- CH₃CNHCH₃ on Ru(0001): rev-vdW-DF2 shortest C-Ru distance (adsorbate C, surface Ru) 2.10 Å, shortest N-Ru distance (adsorbate N, surface Ru) 2.15 Å, C–C bond length in the adsorbate 1.52 Å, longest C-N bond length in the adsorbate 1.49 Å
- pyridine adsorbed on bare RuAl(110), 1.00 intact molecules per nm²: r2SCAN+rVV10 shortest adsorbate–surface C–Ru distance 2.17 Å, shortest adsorbate–surface N–Ru distance 2.19 Å, shortest adsorbate–surface C–Al distance 2.17 Å, shortest adsorbate–surface N–Al distance 2.10 Å, shortest adsorbate–surface H–Ru distance 2.01 Å, largest change in C-N bond length on adsorption 0.109 Å
- CHNH₂ adsorbed on Ru/Si-terminated CsCl-type RuSi(110): rev-vdW-DF2 shortest C-Ru distance (adsorbate C, surface Ru) 2.00 Å, intra-adsorbate C–H bond length 1.10 Å, intra-adsorbate C–N bond length 1.32 Å, intra-adsorbate N–H bond length 1.02 Å